Simulation summary

- gas-phase formation of Rh(SiH3)(CO)2 and CH3CHCH2 from Rh(CH2CHCH2)(CO)2 and SiH4 by silylation: PW6B95-D3(BJ)//ωB97X-D3(BJ) (remark: not checked against measurements) ΔH_TS (298 K, singlet, step 2 of 2, vs. separated reactants) 58.5 kJ/mol
- formation of Rh(SiClF2)(CO)2 from RhCl(CO)2 and SiF2 via gas-phase insertion: ωB97M-V//ωB97X-D3(BJ) (remark: this method missed its lab check on activation energies) ΔH_TS (298 K, singlet, step 2 of 2, vs. separated reactants) -172.3 kJ/mol
- gas-phase ligand exchange between RhCl(PF3)2 and SiH2Cl2 to form RhH(PF3)2 and SiHCl3: PBE0-D3(BJ)//ωB97X-D3(BJ) (remark: not checked against measurements) ΔH_TS (298 K, singlet, step 2 of 2, vs. separated reactants) -59.2 kJ/mol
- gas-phase reaction SiCl(CH3)3 + Si(NH2)(OSiH3)3 → Si(CH3)3(NHSi(OSiH3)3) + HCl, second reactant: a molecular model of an amino group on oxide; surface modeled: silicon oxynitride: ωB97M-V//ωB97X-D3(BJ) (remark: not checked against measurements) ΔH_TS (298 K, singlet, step 2 of 2, vs. separated reactants) 10.6 kJ/mol